First-principles data

With r2SCAN, we obtain for the (010) surface of WMoB (space group Cmcm) a work function of 4.64 eV. Calculations on PbCdBa (space group P6$_{3}$mc) with r2SCAN yield a shear modulus of 19 GPa and a Young's modulus of 46 GPa. When TlAgSe (phase not stated) is measured, the formation enthalpy is -75.8 kJ/mol (298 K, EMF). With r2SCAN, we obtain for TlAgSe (space group P4/nmm) a formation energy of -0.32 eV per atom. Calculations on RaAu2SnTe4 (space group I222) with r2SCAN+rVV10 yield a density of 7.33 g/cm³, an energy above competing phases of 25 meV/atom and a cohesive energy of 3.44 eV/atom. Calculations on CuCoMnF6 (space group P42nm) with r2SCAN+U yield a volume of 11.9 Å³ per atom. Calculations on NiNbB (space group P$\bar{6}$2m) with r2SCAN yield a formation energy of -0.55 eV per atom. With PBE, we obtain for Sc2Fe3Co (space group R-3m) a volume of 14.2 Å³ per atom. Calculations on Rb3CuF5 (space group I4/mcm) with r2SCAN yield a density of 4.07 g/cm³, an energy above competing phases of 119 meV/atom and a cohesive energy of 3.67 eV/atom.